initially bare W(110), after adsorbing 10.6 I per nm², 0.85 nm² cell by r2SCAN+rVV10 (remark: a rebuilt layer, which a real surface needn't reach; from a provisional projection) -> initial-state average ICOHP of the back bonds to W left unbroken, for surface W that gains 1 added I neighbours -2.60 eV, post-modification mean ICOHP of surviving W-W back bonds at surface W bonded to 1 added I -2.51 eV